First-principles data

rev-vdW-DF2 gives RhAsSe3 (R-3) a mean atomic volume of 23 Å^3/atom.
r2SCAN+U predicts that TaMoO4 (I41md) has a calculated band gap of 2.0 eV.
DFT-r2SCAN gives Li2In (Cmcm) a formation energy of -0.4 eV per atom.
DFT-r2SCAN gives LaTa8N (I4mm) a D_calc of 13.96 g/cc, an energy relative to competing phases of 169 meV per atom, a crystal binding energy relative to isolated atoms of 7.38 eV per atom and a DOS at the Fermi level of 0.96 per eV per atom.